Within r2SCAN+rVV10, the reaction O-H* + La(iPrCp)3 → O-La(iPrCp)2* + iPrCpH (first ligand exchange) on hydroxylated h-La₂O₃(0001) with 10.0 OH/nm² (1.20 nm² cell) is found to have a zero-point correction to the adsorption energy before reaction of -0.03 eV and a zero-point correction to the reaction energy (from the separated reactants to the separated products) of 0.01 eV. The etch step *AlF + *O + HCl(g) → *AlF-Cl + *O-H (HCl splitting its H-Cl bond) on fluorinated α-Al₂O₃(11̄02) with surface densities of 8.2 nm⁻² terminal F and 8.2 nm⁻² bridging F (at a site with one Al that starts bonded to O at 1.83, O at 1.85, O at 1.88, O at 1.94, O at 2.00 and F at 1.93 Å, 1.22 nm² cell) was studied in r2SCAN+rVV10 (remark: the surface is metastable, as it has a lower form), where its zero-point correction to the adsorption energy before reaction equals 0.07 eV. Within r2SCAN+rVV10, the reaction O-H* + Mn(EtCp)2 → O-Mn(EtCp)* + EtCpH (first ligand exchange) on hydroxylated monoclinic-phase HfO₂ (1̄11), OH site density 2.3 per nm² terminal plus 2.3 per nm² bridging (1.31 nm² cell) (remark: a bond of the adsorbed molecule has already changed; the gas's spin state is unsure) is found to have a zero-point correction to the adsorption energy before reaction of 0.02 eV. Within r2SCAN+rVV10, the reaction W(CO)6 → W(CO)5* + CO* (dissociative adsorption) on bare Re(0001) (1.05 nm² cell) is found to have a zero-point correction to the adsorption energy before reaction of -0.10 eV and a zero-point correction to the reaction energy (from the separated reactants to the product) of -0.07 eV. The reaction O-ZnCl* + H2O → O-Zn(OH)* + HCl (co-reactant's ligand exchange; following O-H* + ZnCl2 → O-ZnCl* + HCl; the grafted Zn is bonded to one O and one OH of the surface) on hydroxylated rutile SnO2(110), with 4.7 terminal OH and 4.7 bridging OH per nm² (1.29 nm² cell) was studied in r2SCAN+rVV10 (remark: sensitive to the slab's thickness), where its zero-point correction to the adsorption energy before reaction equals 0.07 eV. The reaction As(CH3)3(g) → As(CH3)2* + CH3* (dissociative adsorption) at the two atoms of one dimer (bare As and bare As) on clean (001) surface of GaAs in the c(4×4)β structure (the dimer is the middle one of its block, 1.28 nm² cell) was studied in r2SCAN+rVV10, where its zero-point correction to the adsorption energy before reaction equals 0.03 eV. The reaction Zn(C2H5)2(g) → ZnC2H5* + C2H5* (dissociative adsorption; ZnC2H5 goes to the P atom and C2H5 to the Ga atom) at the two atoms of one dimer (bare Ga and bare P) on clean GaP(001)-(2×4), heterodimer-terminated (2.36 nm² cell) was studied in r2SCAN+rVV10, where its zero-point correction to the adsorption energy before reaction equals -0.01 eV and its zero-point correction to the reaction energy (from the separated reactants to the product) equals 0.02 eV. The reaction N2H4(g) + H* → N2H3* + H2(g) (exchange with a surface group; the molecule's H atom bonds to the surface group's H atom, and the rest of the molecule stays on the surface) at a surface Al atom on otherwise clean AlN(10-10) (1.23 nm² cell) was studied in r2SCAN+rVV10, where its zero-point correction to the adsorption energy before reaction equals 0.07 eV and its zero-point correction to the reaction energy (from the separated reactants to the separated products) equals -0.19 eV.